MgSn₂ZnO₄ (P4/mmm, No. 123) | RPBE | cell volume per atom: 14.4 Å³ per atom
ordered Zr₀.₅Ti₀.₅O₂ (P2/c, No. 13) | rigid-ion Morse (force field) | cell volume per atom: 12.8 Å³ per atom
Ga₂AlP₂As (P3m1, No. 156), Mg_Al center, 1 in 4 | MACE-MPA-0 (machine-learned potential) | substitutional energy: 0.62 eV
ordered Si₂.₅Ge₀.₅C₂ (Imm2, No. 44), B_C center (site 1 of 2), 25% B | GFN1-xTB (tight binding) | density of electronic states g(E) within roughly 0.4 eV on either side of the Fermi level: 0.160 states/eV per atom